Computed values

[DFT (r2SCAN)] Cu2 S3 Se1 Si1 Zn1 (Cm, no. 8): dν/dP of the highest-wavenumber mode = 7.1 cm-1/GPa, mode Grüneisen parameter γ of the highest optical phonon = 1.21, lowest mode Grüneisen parameter γi, excluding modes below 50 cm-1 = -0.6, volumetric elastic modulus = 84 GPa
[DFT (r2SCAN)] Bi2 F4 O1 (C2/c, no. 15): strongest infrared line wavenumber = 157 1/cm, absolute infrared intensity of the most intense band = 889 km/mol, ΣI_IR = 3419 km/mol, maximum polar LO phonon wavenumber = 529 1/cm
[r2SCAN + spin-orbit coupling] C2 Co1 La1 (Cc, no. 9) (remark: The undoped crystal's own electrons and holes change the coefficient by 10 μV/K or more up to 10²⁰ per cm³ at 300 K, up to 10²¹ at 600 K and up to 10²¹ at 900 K, and the second set's often at heavier doping and lower temperature too. Those values, of which some even have their sign reversed, hang on the gap, and on giving electrons and holes the same relaxation time. r2SCAN usually makes a gap too narrow. HSE06 gives these bands a gap of 0.31 eV): Seebeck coefficient along the most conductive principal axis at room temperature without doping = -14 uV/K, Seebeck coefficient along the most conductive principal axis at 600 K without doping = -28 uV/K, Seebeck coefficient along the most conductive principal axis at 900 K without doping = -36 uV/K, intrinsic S at room temperature along the principal axis with the second-largest σ = 71 uV/K, intrinsic S at T = 600 K along the principal axis with the second-largest σ = 22 uV/K, intrinsic S at T = 900 K along the principal axis with the second-largest σ = 0 uV/K
[HSE06 + spin-orbit coupling] Cd1 S1 Te4 Zn4 (Imm2, no. 44), holes: max. power factor/τ (T = 300 K) = 4.3 ×10¹⁰ W/(m K² s), max. power factor/τ (T = 600 K) = 12 ×10¹⁰ W/(m K² s), max. power factor/τ (T = 900 K) = 21 ×10¹⁰ W/(m K² s)